formula; symmetry; system; measured; method; bulk modulus B0 [GPa]
Sn2(PO4)Cl (tin(II) chloride phosphate); P-1; -; -; r²SCAN+rVV10; 20
chalcopyrite AgInS2; I-42d; -; bulk modulus = 54.1 GPa (chalcopyrite); r²SCAN+rVV10; 62
Ca5MgFe4(CO2)2(CO3)12; P-1; -; -; r2SCAN; 35
IrMgO6Pb2; C2/m; -; -; r2SCAN; 138
CuFeGaO5Rh; Cmc21; -; -; r²SCAN+U+rVV10; 167
La2NiMnO6; P21/c; -; -; r²SCAN+U; 167
SiB2O5; C2221; no spin; -; r²SCAN+rVV10; 26
P2S5 (phosphorus pentasulfide); P31m; -; -; r²SCAN+rVV10; 17
Ti4Cr2InSn; P-4m2; -; -; r2SCAN; 103
CdPaPt4Th4; P4/m; -; -; r2SCAN; 116
Be4FeGe; F-43m; -; -; r2SCAN; 161
Hf2PdTi2; I4/mmm; spin-unpolarized; -; r2SCAN; 132
WO3 (tungsten trioxide); Fd-3m; -; WO3 (P21/c): bulk modulus = 27 GPa; r²SCAN+U; 138
Ag2Se (silver selenide); C2/m; -; -; r2SCAN; 22
Ba3O7V2; P21/c; -; -; r2SCAN; 59
NbS4V; Pmma; -; -; r²SCAN+rVV10; 48
Sr2CaPbO; P4/mmm; -; -; r2SCAN; 50
Sc2Ti3IrO12; P321; -; -; r²SCAN+U; 187
Cr3O5; P-1; -; -; r²SCAN+U; 154
AgCuFe2Se4; I-4; -; -; r2SCAN; 64
Al4B14Ni3Tc7V7; Amm2; -; -; PBEsol; 263
InVO4 (indium vanadate); P-1; -; InVO4 (CrVO4-type, Cmcm): bulk modulus = 69 GPa; r2SCAN; 93
NbSiV2; P42/mmc; -; -; r2SCAN; 198
Co3In2IrTi2; Pn-3m; -; -; PBEsol; 191